First-principles data

formula; system; method; remark; d(Mo–F) of the new bond in the product [Å]; d(Cl–Al) of the new bond in the product [Å]
amorphous Al2O3 with 7.2 × 10¹⁴ F atoms/cm²; reaction MoOCl4 → MoOCl3* + Cl*, surface cell area 1.11 nm²; r²SCAN+rVV10; "one patch of a glass that a learned potential made; the slab has a lower form"; 2.07; 2.24